{"compound": "Ba2FeRhO6", "space_group": "Fm-3m", "method": "r²SCAN+U", "interband ε2 (3 eV)": 4.3, "interband ε2 (5 eV)": 2.9}
{"compound": "ZnGaAl₃", "space_group": "P2₁/m", "method": "r²SCAN", "interband ε2 (3 eV)": 5.6, "interband ε2 (5 eV)": 1.3}